Simulation summary

Experimentally, SiO2 (amorphous) has an ionisation energy of 9.4 eV. According to WC, the (110) surface plane of orthorhombic tridymite (SiO2) (C222_1) (d_slab = 13.2 Å) has a VBM depth below vacuum of 6.53 eV.